Crystal	Space group	Functional	Result	experimental value
K2GeSe3	P-1	r2SCAN+rVV10	ρ_calc 3.49 g/cc; energy above the convex hull of competing phases -10 meV per atom; cohesive energy of the solid 3.34 eV per atom	density 3.48 g/cm³ (triclinic, directly measured density)
NiCoF6	P-31c	r2SCAN+U	ρ_calc 4.53 g/cc	-
CuInS2 (copper indium disulfide)	Pna21	r2SCAN+rVV10	ρ_calc 4.81 g/cc; energy above the convex hull of competing phases -28 meV per atom; cohesive energy of the solid 3.86 eV per atom	CuInS2 (roquesite, I-42d): density 4.74 g/cm³ (X-ray density)
CaScNi4	F-43m	r²SCAN	ρ_calc 6.26 g/cc; energy above the convex hull of competing phases 41 meV per atom; cohesive energy of the solid 4.38 eV per atom; total DOS at the Fermi energy 1.01 per eV per atom	-
Ba5Pb3	I4/mcm	r2SCAN+rVV10	ρ_calc 6.15 g/cc; energy above the convex hull of competing phases 26 meV per atom; cohesive energy of the solid 3.29 eV per atom; total DOS at the Fermi energy 0.25 per eV per atom	-
ZnCr2O2Cl4	C2/m	r2SCAN+rVV10	ρ_calc 3.32 g/cc; energy above the convex hull of competing phases 28 meV per atom; cohesive energy of the solid 4.08 eV per atom	-
K2BeO2	P21/c	r²SCAN	ρ_calc 2.49 g/cc; cohesive energy of the solid 4.24 eV per atom	-
Y2MnFeO6	P21/c	r2SCAN+U	ρ_calc 5.64 g/cc; energy above the convex hull of competing phases 8 meV per atom	-